Simulation summary

According to HISS, WAl5 (R32) (+3.6% uniaxial strain along [1-100], other dimensions held) has a DOS near EF (about ±0.2 eV) of 0.228 states/eV per atom, an E(ε) − E(0) of 12.60 meV per atom and a uniaxial normal stress (compression negative) of 6.876 GPa.